Simulation summary

When rocksalt barium oxide is calculated with HSE06's gap, shifted by Allen-Heine-Cardona theory (PBEsol) and a learned potential's expansion (of a structure that only it relaxed), the computed energy gap (T = 300 K) is 3.12 eV. Experiment gives BaO (Fm-3m) a band gap of 4.0 eV (rocksalt). When γ-copper(I) iodide (space group No. 216) is calculated with HSE06's gap, shifted by Allen-Heine-Cardona theory (PBEsol) and a learned potential's expansion (of a structure that only it relaxed), the computed energy gap (T = 300 K) is 2.69 eV. Experiment gives it a band gap of 2.95 eV (sphalerite, 298 K, direct).